A15 Cr3Ge / DFT-PBEsol / net magnetization 0.0 μ_B/atom